Calculated properties

crystal & case & functional & result \\
\hline
transition state for gas-phase ligand exchange between InCl$_{3}$ and Al(C$_{2}$H$_{5}$)$_{3}$ to give In(C$_{2}$H$_{5}$)Cl$_{2}$ and Al(C$_{2}$H$_{5}$)$_{2}$Cl & S = 0 pathway & ωB97X-D3(BJ) & Al-Cl distance (forming bond) 2.18 angstrom; forming-bond Al-Cl Mayer BO 0.90 \\
gaseous AlCl(NHMe)⁺ & singlet, cation of: chloro(methylamido)aluminium & ωB97X-D3(BJ) & aluminum–chlorine distance 2.003 angstrom; aluminum–nitrogen distance 1.707 angstrom; Cl–Al–N valence angle 179 degrees \\
gaseous AlCl3⁻ & doublet, anion of: aluminium trichloride & ωB97X-D3(BJ) & distance from central Al to ligand Cl 2.191 angstrom; Cl–Al–Cl angle 108 degrees \\
gaseous AlCl2F & - & PBE0-D3(BJ) & Al-Cl bond length (central atom to ligand) 2.064 angstrom; Al-F bond length (central atom to ligand) 1.633 angstrom; IAO atomic charge at the Al centre 1.30 e; net Bader charge on the Al center 2.46 e \\
prereaction complex for the ligand exchange SiHCl$_{3}$(g) + AlI$_{3}$(g) → SiHCl$_{2}$I(g) + AlClI$_{2}$(g) & S = 0 & ωB97X-D3(BJ) & Al–Cl distance (bond formed in the reaction) 2.48 angstrom; Mayer bond order (MBO) of the Al–Cl bond created during the reaction 0.42 \\
gaseous AlCl(NCO)⁻ & singlet, anion of: chloro(isocyanato)aluminium & ωB97X-D3(BJ) & aluminum–chlorine distance 2.270 angstrom; aluminum–nitrogen distance 1.910 angstrom; Cl–Al–N valence angle 96 degrees \\
gaseous AlCl3(C2H4)⁻ & doublet, anion of: trichloro(ethylene)aluminium & ωB97X-D3(BJ) & distance from central Al to ligand Cl 2.177 angstrom; shortest central atom–ligand distance d(Al–C) 1.994 angstrom; max. central atom-ligand distance d(Al-C) 2.838 angstrom; smallest C2H4-Al-Cl angle 101 degrees; largest C2H4-Al-Cl angle 127 degrees; θ$_{min}$(Cl–Al–Cl) 108 degrees \\
gaseous AlCl2(OPh) & name: dichloro(phenoxo)aluminium & ωB97X-D3(BJ) & distance from central Al to ligand Cl 2.068 angstrom; aluminum–oxygen distance 1.670 angstrom; Cl–Al–Cl angle 119 degrees; smallest Cl–Al–O bond angle 118 degrees; largest Cl–Al–O bond angle 123 degrees \\
gaseous AlCl2(NHMe) & name: dichloro(methylamido)aluminium & ωB97X-D3(BJ) & distance from central Al to ligand Cl 2.081 angstrom; aluminum–nitrogen distance 1.748 angstrom; Cl–Al–Cl angle 120 degrees; Cl–Al–N valence angle 120 degrees \\
formation of Al(CH$_{3}$)$_{2}$ and CH$_{3}$Cl from Al(CH$_{3}$)$_{2}$Cl and CH$_{3}$ via gas-phase abstraction & - & ωB97X-D3(BJ) & length of the reacting Al–Cl bond in the first reactant 2.11 angstrom; MBO of the reacting Al–Cl bond in reactant 1 1.14; Hirshfeld atomic charge on aluminum in reactant 1 0.58 e \\
the product complex of the gas-phase ligand exchange AlCl3 + Al(C2H5)3 → Al(C2H5)Cl2 + Al(C2H5)2Cl & singlet & ωB97X-D3(BJ) & Al–Cl distance (bond formed in the reaction) 2.31 angstrom; Mayer bond order (MBO) of the Al–Cl bond created during the reaction 0.60 \\
gaseous AlCl2(AsH3)⁺ & singlet, cation of: (arsine)dichloroaluminium & ωB97X-D3(BJ) & distance from central Al to ligand Cl 2.031 angstrom; aluminum–arsenic distance 2.479 angstrom; smallest As–Al–Cl bond angle 111 degrees; largest As–Al–Cl bond angle 112 degrees; Cl–Al–Cl angle 138 degrees \\